Calculated properties

## vacancy on the C site near the SiO$_2$-on-4H-SiC(11$\bar{2}$0) interface, 5.3 Å into the 4H-SiC from interface 1, at a site bonded to 4 Si
r²SCAN results
remark: one site in one model; shallow levels aren't counted
q(E$_F$ = E$_{VBM}$), 4H-SiC: 2 e
q at E$_F$ = E$_{CBM}$ (4H-SiC): -2 e